Computed values

Ba3Sr (110) (#225), 6.8 Å slab | PBE | density of states N(E) averaged over approximately EF ± 0.2 eV: 1.460 states/eV per atom